Within GFN1-xTB (tight binding), TaNb2WS8 (P-6m2) (remark: doubtful: it relaxed to a cell whose proportions differ from the given one's by over 8%) is found to have a lowest optical phonon at the zone centre (negative if imaginary) of -30.30 cm⁻¹.